Computed values

According to DFT-r2SCAN, a neutral tellurium-site vacancy (V_{Te}) (5-fold site) in Hf2InTe4 (space group P2/m) (28-atom host supercell) has an average nearest-neighbor outward relaxation at the defect site of -0.752 Å and a maximum host-atom displacement Δr_max of 3.098 Å.
According to DFT-r2SCAN, a neutral cobalt-on-molybdenum antisite defect (Co_{Mo}) (14-fold site) in Mo4Co3 (space group Cmmm) (28-atom host supercell) has an average nearest-neighbor outward relaxation at the defect site of -0.034 Å and a maximum host-atom displacement Δr_max of 0.056 Å.
At the DFT-r2SCAN level, a neutral scandium-site vacancy (V_{Sc}) (site 4 of 4) in Sc4In2AlN7 (space group Cm) (42-atom host supercell) shows an average nearest-neighbor outward relaxation at the defect site of 0.150 Å and a maximum host-atom displacement Δr_max of 0.171 Å.
At the DFT-r2SCAN level, a neutral bismuth-site vacancy (V_{Bi}) in TiPd6Bi (space group P4/mmm) (32-atom host supercell) shows an average nearest-neighbor outward relaxation at the defect site of -0.060 Å and a maximum host-atom displacement Δr_max of 0.108 Å.
According to DFT-r2SCAN, a neutral aluminum-site vacancy (V_{Al}) (site 2 of 3) in Sr2Zn3InAl4 (space group P-4m2) (30-atom host supercell) has an average nearest-neighbor outward relaxation at the defect site of -0.026 Å and a maximum host-atom displacement Δr_max of 0.113 Å.
At the DFT-r2SCAN level, a neutral oxygen-site vacancy (V_{O}) (5-fold site) in La2NiZnO6 (space group C2/m) (40-atom host supercell) shows an average nearest-neighbor outward relaxation at the defect site of 0.055 Å and a maximum host-atom displacement Δr_max of 0.152 Å.
At the DFT-r2SCAN level, a neutral indium-site vacancy (V_{In}) in YIn3N4 (space group Pm-3m) (32-atom host supercell) shows an average nearest-neighbor outward relaxation at the defect site of 0.191 Å and a maximum host-atom displacement Δr_max of 0.202 Å.
According to DFT-r2SCAN, a neutral Rh vacancy in RhCuZn6 (space group Pmm2) (32-atom cell) has an average nearest-neighbor outward relaxation at the defect site of -0.019 Å and a maximum host-atom displacement Δr_max of 0.094 Å.
According to DFT-r2SCAN, a neutral nickel-on-ruthenium antisite defect (Ni_{Ru}) in Sc2Ru3Ni (space group R-3m) (24-atom host supercell) has an average nearest-neighbor outward relaxation at the defect site of -0.024 Å and a maximum host-atom displacement Δr_max of 0.040 Å.
At the DFT-r2SCAN level, a neutral Mg-on-In antisite in Mg9In4 (space group I4/m) (39-atom cell) shows an average nearest-neighbor outward relaxation at the defect site of -0.005 Å and a maximum host-atom displacement Δr_max of 0.082 Å.
At the DFT-r2SCAN level, a neutral silver-on-lanthanum antisite defect (Ag_{La}) (14-fold site) in Mg5La6Ag (space group Cmmm) (36-atom host supercell) shows an average nearest-neighbor outward relaxation at the defect site of -0.121 Å and a maximum host-atom displacement Δr_max of 0.485 Å.
At the DFT-r2SCAN level, a neutral silicon-site vacancy (V_{Si}) (site 2 of 5) in Si4C (space group C2) (40-atom host supercell) (remark: doubtful: the result may have an error that comes from the set-up or the analysis) shows an average nearest-neighbor outward relaxation at the defect site of 0.243 Å.
At the DFT-HSE06 level, a neutral selenium-on-gallium antisite defect (Se_{Ga}) in gallium sesquiselenide (space group I41md) (40-atom host supercell) shows an average nearest-neighbor outward relaxation at the defect site of 0.172 Å and a maximum host-atom displacement Δr_max of 0.438 Å.
At the DFT-r2SCAN level, a neutral Nb vacancy (next to 1 Ir, 12 Mn and 3 Nb) in Nb3Mn8Ir (space group P3m1) (36-atom cell) shows an average nearest-neighbor outward relaxation at the defect site of -0.042 Å and a maximum host-atom displacement Δr_max of 0.201 Å.
According to DFT-r2SCAN, a neutral aluminum-on-zinc antisite defect (Al_{Zn}) (next to 3 Al and 9 Zn) in Zn4Al3 (space group P63/m) (28-atom host supercell) has an average nearest-neighbor outward relaxation at the defect site of 0.012 Å and a maximum host-atom displacement Δr_max of 0.017 Å.
According to DFT-r2SCAN, a neutral iron-site vacancy (V_{Fe}) (9-fold site) in Fe6Ga2B (space group P31m) (27-atom host supercell) has an average nearest-neighbor outward relaxation at the defect site of -0.056 Å and a maximum host-atom displacement Δr_max of 0.139 Å.
At the DFT-PBEsol level, a neutral strontium-site vacancy (V_{Sr}) in LiSr3TaO6 (space group R-3c) (44-atom host supercell) shows an average nearest-neighbor outward relaxation at the defect site of 0.150 Å and a maximum host-atom displacement Δr_max of 0.679 Å.
According to DFT-r2SCAN, a neutral copper-site vacancy (V_{Cu}) (next to 8 Pd) in Pd6Cu5Ge (space group Immm) (24-atom host supercell) has an average nearest-neighbor outward relaxation at the defect site of -0.052 Å and a maximum host-atom displacement Δr_max of 0.075 Å.
According to DFT-r2SCAN, a neutral phosphorus-site vacancy (V_{P}) (site 2 of 2) in In2Ga2P3As (space group Amm2) (32-atom host supercell) has an average nearest-neighbor outward relaxation at the defect site of -0.115 Å and a maximum host-atom displacement Δr_max of 0.487 Å.
According to DFT-HSE06, a neutral Se-on-Hg antisite (site 2 of 2) in Hg2Zn3Se5 (space group Cm) (30-atom cell) has an average nearest-neighbor outward relaxation at the defect site of 0.015 Å and a maximum host-atom displacement Δr_max of 1.194 Å.
According to DFT-r2SCAN, a neutral C vacancy (site 2 of 3) in Ti6C5F (space group C2/m) (36-atom cell) has an average nearest-neighbor outward relaxation at the defect site of 0.090 Å and a maximum host-atom displacement Δr_max of 0.102 Å.
According to DFT-r2SCAN, a neutral platinum-site vacancy (V_{Pt}) (next to 5 Mg and 3 Zr) in Mg2ZrPt3 (space group P-3m1) (36-atom host supercell) has an average nearest-neighbor outward relaxation at the defect site of -0.038 Å and a maximum host-atom displacement Δr_max of 0.074 Å.
According to DFT-r2SCAN, a neutral Hf vacancy in HfAuAl (space group P-6m2) (36-atom cell) has an average nearest-neighbor outward relaxation at the defect site of -0.042 Å and a maximum host-atom displacement Δr_max of 0.151 Å.
According to DFT-HSE06, a neutral oxygen-site vacancy (V_{O}) (site 2 of 3) in BaZrSiO5 (space group C2/c) (32-atom host supercell) has an average nearest-neighbor outward relaxation at the defect site of -0.096 Å and a maximum host-atom displacement Δr_max of 0.175 Å.